DFT results

| formula | symmetry | case | theory | result |
|---|---|---|---|---|
| Ir2RhCo2 | Cmcm | - | optB88-vdW | density of states within about 0.4 eV of the Fermi level 1.394 states/eV per atom; spin polarisation near the Fermi level -3.26 %; largest spin moment on one atom 0.887 μB |
| C15 TaCr<sub>2</sub> | - | uniaxial strain ε = -1% along [111] | BEEF-vdW | density of states within about 0.2 eV of the Fermi level 1.037 states/eV per atom; energy relative to the unstrained cell 1.047 meV/atom; uniaxial stress, positive in tension -2.358 GPa |